DFT-r2SCAN run on KTlPb2Cl6 in #146 finished: average electron effective mass = 0.99 m_e
DFT-HSE06 run on PbSi5C6 in #25 finished: calculated Eg^dir = 1.547 eV
DFT-PBEsol run on rutile GeO2 in P42/mnm (remark: without LO-TO splitting) finished: highest-frequency Γ mode without LO–TO splitting = 817 cm⁻¹ [measured: highest zone-centre phonon = 870 cm⁻¹ (rutile, single crystal, B2g, Raman)]
DFT-r2SCAN run on Cd3In2GaP3Se3 in #8, -0.8% biaxial strain in the (010) plane finished: calculated Eg^dir = 1.021 eV
r2SCAN+D3(BJ) run on TiPt2S3Se3 in #8, -2.25% biaxial strain in the (001) plane finished: unit cell dimension a = 17.61 Å, cell parameter along the b axis = 3.493 Å, length of lattice vector c = 5.877 Å, density = 7.086 g/cc, average nearest-neighbor distance = 2.399 Å, distance from sulfur to the closest atom in its first coordination shell = 2.315 Å
DFT-r2SCAN run on Hf2Nb2CN2 in #44 finished: formation energy from the elements = -1.19 eV atom⁻¹
r2SCAN+rVV10 run on D022-Mn3Ga, +2% uniaxial strain along [001] finished: calculated band gap = 0.00 eV [measured: unstrained Mn3Ga (tetragonal DO22, I4/mmm): band gap = 0 eV (a metal, no gap)]
PET-OMAD-S (machine-learned potential) run on LaCaCu2Ga2 in #164 (remark: doubtful: it relaxed to a cell whose proportions differ from the given one's by over 8%) finished: incompressibility = 55 GPa